GGA-PBEsol gives NbPtAl2 (Pmc21) a formation energy of -0.50 eV per atom.